Within r2SCAN meta-GGA, the (100) surface of V<sub>21</sub>Sc<sub>6</sub>C<sub>26</sub> in No. 225 is found to have a surface formation energy of 1.24 J m-2. Within r2SCAN+rVV10, BaDyCuTe3 in Cmcm (remark: 4f levels left out) is found to have a theoretical VBM–CBM gap of 0.71 eV. Within HSE06 hybrid DFT, SnTi<sub>4</sub>O<sub>10</sub> in No. 2 is found to have an atomic volume of 10.7 Å³/atom. Within r2SCAN+rVV10, Ga<sub>6</sub>ZnCu<sub>2</sub>Ti<sub>3</sub> in No. 139 is found to have a formation energy per atom of -0.34 eV atom⁻¹.